Calculated properties

When arsenic substituting for germanium in tetragonal PdNiGe (palladium nickel germanide) (P4/nmm, No. 129) (site fraction 1/8) is calculated with HSE06, the density of states within about 0.4 eV of the Fermi energy is 0.227 states/eV per atom. When monoclinic Ga6S6TeSe2 (C2/m, No. 12) is calculated with rev-vdW-DF2, the density of states within about 0.4 eV of the Fermi energy is 0.231 states/eV per atom. We ran PBEsol on Cd substituting for Ag in Ag2ZnIn (I4/mmm) (1 in 16) and found that its density of states within about 0.4 eV of the Fermi energy is 0.304 states/eV per atom. We ran BEEF-vdW on lanthanum substituting for calcium in tetragonal Ca2RuIr3Si4 (calcium ruthenium iridium silicide) (P-4m2, No. 115) (site fraction 1/8) and found that its density of states within about 0.4 eV of the Fermi energy is 0.460 states/eV per atom. We ran MS0 on platinum substituting for copper in tetragonal La2CoCuC (lanthanum cobalt copper carbide) (P4/mmm, No. 123) (site fraction 1/6) and found that its density of states within about 0.4 eV of the Fermi energy is 0.541 states/eV per atom. When a neutral iridium monovacancy in hexagonal Sc-Ir compound Sc5Ir3 (P63/mcm, No. 193) (calculated in a cell of 32 atoms) is calculated with PBEsol, the density of states within about 0.4 eV of the Fermi energy is 0.859 states/eV per atom. When a neutral Co vacancy in TiCo2Al3 (P4/mmm) (24-atom cell) is calculated with HSE06, the density of states within about 0.4 eV of the Fermi energy is 0.349 states/eV per atom. We ran r2SCAN+SOC on Mo substituting for Ti in TiIr3 (P63/mmc) (1 in 6) and found that its density of states within about 0.4 eV of the Fermi energy is 0.714 states/eV per atom. We ran r2SCAN+D3(BJ) on manganese substituting for indium (3-fold site) in rhombohedral In3Se4 (indium selenide) (R-3m, No. 166) (site fraction 1/12) and found that its density of states within about 0.4 eV of the Fermi energy is 0.135 states/eV per atom, its electron spin polarization in an energy window around E_F is -2.43 %, its cell spin magnetic moment is 4.95 μB and its largest local spin magnetic moment μ_spin is 4.428 μB. We ran LDA on zinc substituting for gallium in rhombohedral Ti5Ga2C3 (titanium gallium carbide) (R-3m, No. 166) (site fraction 1/8) and found that its density of states within about 0.4 eV of the Fermi energy is 0.397 states/eV per atom. When scandium substituting for tantalum (site 2 of 2) in monoclinic TaSi2C3 (Cm, No. 8) (site fraction 1/6) is calculated with optB88-vdW, the density of states within about 0.4 eV of the Fermi energy is 0.221 states/eV per atom. We ran r2SCAN+D3(BJ) on tetragonal V-Ga compound V5Ga3 (I-4m2, No. 119) and found that its density of states within about 0.4 eV of the Fermi energy is 0.648 states/eV per atom. We ran BEEF-vdW on a neutral nickel monovacancy (site 1 of 4) in tetragonal Zr-Co-Ni compound Zr2CoNi9 (P4/mmm, No. 123) (calculated in a cell of 48 atoms) and found that its density of states within about 0.4 eV of the Fermi energy is 0.761 states/eV per atom, its electron spin polarization in an energy window around E_F is -57.73 %, its cell spin magnetic moment is 15.36 μB and its largest local spin magnetic moment μ_spin is 1.984 μB. When Bi substituting for Sb in Sr2Rh5Sb4 (Fmmm) (1 in 12) is calculated with PBEsol, the density of states within about 0.4 eV of the Fermi energy is 0.542 states/eV per atom. We ran r2SCAN on a neutral ruthenium monovacancy (site 4 of 4) in tetragonal Ru-Ir-Ni-Al compound Ru4IrNiAl6 (P4mm, No. 99) (calculated in a cell of 48 atoms) and found that its density of states within about 0.4 eV of the Fermi energy is 0.491 states/eV per atom. When zinc substituting for nickel in tetragonal NiAl2O4 (nickel aluminum oxide) (I41/amd, No. 141) (site fraction 1/4) is calculated with mBEEF (remark: doubtful: the cells may be in different spin or electronic states, so their differences needn't come from the stated change), the density of states within about 0.4 eV of the Fermi energy is 0.102 states/eV per atom and the largest local spin magnetic moment μ_spin is 1.731 μB. We ran GFN1-xTB (tight binding) on gold substituting for titanium in anti-CdI2-type Ti2O (12.5% Au substitution) and found that its density of states within about 0.4 eV of the Fermi energy is 2.337 states/eV per atom. When a neutral Li interstitial in CaCuO2 (P4/mmm) (32-atom cell) is calculated with r2SCAN+D4, the density of states within about 0.4 eV of the Fermi energy is 0.156 states/eV per atom. When iron substituting for copper in tetragonal Ru-Ni-Cu compound Ru2NiCu (P4/mmm, No. 123) (site fraction 1/9) is calculated with r2SCAN+rVV10, the density of states within about 0.4 eV of the Fermi energy is 1.142 states/eV per atom, the electron spin polarization in an energy window around E_F is 3.41 % and the largest local spin magnetic moment μ_spin is 2.852 μB. When Ti4Zr2C5 (C2/m) is calculated with HSE06, the density of states within about 0.4 eV of the Fermi energy is 0.379 states/eV per atom. We ran HISS on hexagonal La-Pt-Cu compound LaPt3Cu2 (P6/mmm, No. 191) and found that its density of states within about 0.4 eV of the Fermi energy is 0.353 states/eV per atom. When zirconium substituting for lanthanum (site 2 of 2) in rhombohedral La-Ru-Ir-Rh compound La6RuIr2Rh (R3, No. 146) (site fraction 1/18) is calculated with PBEsol, the density of states within about 0.4 eV of the Fermi energy is 0.591 states/eV per atom. When tetragonal Pd-Ag compound Pd4Ag5 (I4/mmm, No. 139) is calculated with MS-PBEl (remark: doubtful: the average over energy may be far from the value at the Fermi level itself, and can even change the other way), the density of states within about 0.4 eV of the Fermi energy is 0.613 states/eV per atom. When orthorhombic PuOsB4 (plutonium osmium boride) (Cmmm, No. 65) is calculated with r2SCAN (remark: not the ground state), the density of states within about 0.4 eV of the Fermi energy is 0.427 states/eV per atom, the electron spin polarization in an energy window around E_F is 58.17 % and the largest local spin magnetic moment μ_spin is 4.674 μB.